Simulation summary

Si₀.₅Ge₀.₅(100)-p(2×2) (clean, asymmetric-dimer model), surface Si atom (bonded to Si and 2 Ge, and to F of the adsorbate; 0.5 Å below the adsorbate-free surface's top heavy atom; one of 2 alike) beside reacted ClF3 (split into Cl (on Ge) and 3 × F (on Si)), θ = 0.82 nm⁻²; r2SCAN+rVV10 (remark: one random arrangement of the alloy; other products may be lower); silicon–silicon bond length 2.35 angstrom; minimum Si–Ge bond length 2.40 angstrom; maximum bond distance r_max(Si–Ge) 2.45 angstrom; Si(surface)-F(adsorbate) bond distance 1.60 angstrom